C15 Zn2Zr, (100) slab, terminated by half a plane of Zr, with 2 Zn beneath | r2SCAN | scalar surface stress ½ Tr f (positive if tensile): 1.4 N/m
Zn4SeS3 [R3m], F on S's site, site 3a at 0 0 0.56 | HSE06 | E(-1/+1) - E_VBM: 2.14 eV | E_CBM - E(-1/+1): 0.58 eV
orthorhombic Mg3Nb2O8 [Cmce, no. 64], (010) slab, O-terminated, with MgNb beneath, from the bulk band edges | r2SCAN | ionization potential (IP): 8.82 eV
tetragonal Mg3N4SrTi [I4_1/a, no. 88], antisite magnesium on the strontium sublattice (MgSr), Δμ at the growth limit of lowest defect ΔHf | r2SCAN with HSE06 band edges | defect formation energy ΔHD,q (q = +1, EF = EV): 1.43 eV | defect formation energy ΔHD,q (q = 0, EF = EV): 1.71 eV | defect formation energy ΔHD,q (q = -1, EF = EV): 5.02 eV | defect formation energy ΔHD,q (q = -2, EF = EV): 8.62 eV
tetragonal As4HgMgSn2 [I-4, no. 82], lithium replacing magnesium (LiMg) | DD-RSH-CAM | E(-1/0) - E_VBM: 0.01 eV | E_CBM - E(-1/0): 0.49 eV
indium oxide, Mg_i migration, bixbyite, 2+ charge state | r2SCAN (remark: this method missed its lab check) | E_mig for diffusion in three dimensions: 1.16 eV
hexagonal boron nitride, interstitial aluminum atom (Al_i), Δμ at the growth limit of lowest defect ΔHf | r2SCAN+rVV10 with HSE06 band edges | defect formation energy ΔHD,q (q = +3, EF = EV): -0.41 eV | defect formation energy ΔHD,q (q = +2, EF = EV): 1.39 eV | defect formation energy ΔHD,q (q = +1, EF = EV): 2.85 eV | defect formation energy ΔHD,q (q = 0, EF = EV): 6.84 eV | defect formation energy ΔHD,q (q = -1, EF = EV): 11.60 eV | defect formation energy ΔHD,q (q = -2, EF = EV): 16.88 eV
trigonal Al3Ca3NbO14Si2 [P321, no. 150], phosphorus replacing silicon (PSi) | r2SCAN with HSE06 band edges | E(0/+1) - E_VBM: 4.38 eV | E_CBM - E(0/+1): 1.21 eV